DFT results

Calculations on BaCoS$_2$O$_8$ in R$\bar{3}$ with r²SCAN+rVV10 yield a calculated largest E$_g$ near the Fermi energy of 1.893 eV and a calculated energy of the lowest unoccupied state relative to the highest occupied state of 1.893 eV.

Calculations on Au substituting for Pt (site 1 of 2) in Pt3Al in I4/mcm (1 in 24) with DFT (r2SCAN) yield a ΔE$_{sub}$ of 0.61 eV.

Calculations on a CaMn$_2$NP(100) slab in Cmcm (slab thickness = 3.6 Å) with DFT (r2SCAN) yield a net magnetization of 1.72 Bohr magnetons per atom.

With MS-B86bl, we obtain for ZrTiAs$_2$ in R3m a density of electronic states g(E) within roughly 0.2 eV on either side of the Fermi level of 0.274 states/eV per atom and a ⟨v$_F$⟩ of 2.774 10⁵ m/s.

With DFT (LDA), we obtain for a neutral O vacancy defect (site 1 of 4) in MgZn$_7$O$_8$ in C2 (32-atom supercell, elemental reference states) (remark: doubtful: it includes the strain energy of another functional's geometry) a formation enthalpy of 4.29 eV.

With PET-OMAD-S (machine-learned potential), we obtain for Si substituting for As (next to 2 Al and 2 In) in In$_4$AlPAs$_4$ in I$\bar{4}$m2 (1-in-12 replacement) a ΔE$_{sub}$ of 1.45 eV.

Calculations on a neutral N vacancy (next to 6 Hf) in Hf6TiN7 in R-3 (28-atom cell) with HSE12s yield a density of electronic states g(E) within roughly 0.4 eV on either side of the Fermi level of 0.297 states/eV per atom.

Calculations on Ti$_2$Pt$_2$GaSb in I$\bar{4}$2d with HSE12s yield a calculated energy band gap of 1.25 eV.